Calculated properties

Within r2SCAN+rVV10, SrTl(110) on a SrTiO3(110) substrate (remark: this method failed a lab check: work of separation) is found to have a work of separation per unit area of 1.67 J/m^2. SnF4(001) on a PbZrO3(100) substrate, coincidence cell 2 was studied in r2SCAN+rVV10, where its work of separation per unit area equals 0.494 J/m^2, its shortest interatomic distance across the interface equals 2.36 Å and its interface dipole barrier equals 2.22 eV. Within r2SCAN+rVV10, AlP(110) on a CaMg2As2(0001) substrate is found to have a work of separation per unit area of 0.903 J/m^2, a shortest interatomic distance across the interface of 2.45 Å and an interface dipole barrier of 1.62 eV. LiCl(100) on a Sr3SiO5(100) substrate was studied in r2SCAN+rVV10, where its work of separation per unit area equals 0.912 J/m^2, its shortest interatomic distance across the interface equals 1.82 Å and its interface dipole barrier equals 1.31 eV. ZnSe(110) on a SnO2(100) substrate was studied in r2SCAN+rVV10, where its work of separation per unit area equals 0.465 J/m^2, its shortest interatomic distance across the interface equals 2.03 Å and its interface dipole barrier equals -0.465 eV. KCl(100) on a ScNiBi(100) substrate was studied in r2SCAN+rVV10, where its work of separation per unit area equals 0.601 J/m^2, its shortest interatomic distance across the interface equals 2.57 Å and its interface dipole barrier equals -2.47 eV. MgF2(100) on a ZrSiO4(110) substrate, coincidence cell 2 was studied in r2SCAN+rVV10, where its work of separation per unit area equals 1.85 J/m^2, its shortest interatomic distance across the interface equals 2.02 Å and its interface dipole barrier equals -0.174 eV. Within r2SCAN+rVV10, F-43m ZnS(100) on C2221 Y3TaO7(010), fit 2 is found to have a work of separation per unit area of 1.14 J/m^2, a shortest interatomic distance across the interface of 2.06 Å and an interface dipole barrier of 1.79 eV.